Formula; Space group; Method; Result
CaNbRh2; P4/mmm; r²SCAN; "unscreened plasma energy of free electrons 3.98 eV; least unscreened plasma energy over polarisations 3.28 eV; lowest plasmon 10.85 eV; sunlight absorbed by an opaque piece 46 %; daylight through a 10 nm film 19 %; width of hyperbolic range 0.00 eV"
Fe3Co; Cmcm; r²SCAN; "elastic constant (C11) 285 GPa; elastic constant (C12) 154 GPa; elastic constant (C13) 150 GPa; elastic constant (C22) 362 GPa; elastic constant (C23) 92.4 GPa; elastic constant (C33) 358 GPa"
ScAuSn; P6_3mc; r²SCAN; "mean Bader charge (Sc) 1.59 e; mean Bader charge (Au) -1.45 e; mean Bader charge (Sn) -0.14 e"
YSc2Pd4Ga; R-3m; r²SCAN; bulk modulus 97 GPa